Compound & Space group & Case & Functional & Result \\
\hline
HfRu2Sn & Fm-3m & on the lattice of TiRu2Sn & r²SCAN+SOC & density of states within about 0.2 eV of the Fermi energy 0.083 states/eV per atom \\
Sr2CdSi & Amm2 & on the lattice of Sr2InSi & r2SCAN meta-GGA & density of states within about 0.2 eV of the Fermi energy 0.639 states/eV per atom; average v$_F$ 2.385 10⁵ m/s; polarization-averaged intraband plasma energy 1.798 eV; ρ$_{0λ}$ averaged over transport directions 39.34 10⁻¹⁶ Ω m² \\
Nb$_4$ZnC$_2$S & P$\bar{6}$m2, #187 & - & r2SCAN meta-GGA & density of states within about 0.2 eV of the Fermi energy 0.471 states/eV per atom \\
NiAg$_3$ & I4/mmm, #139 & - & WC & density of states within about 0.2 eV of the Fermi energy 0.518 states/eV per atom; average v$_F$ 5.411 10⁵ m/s \\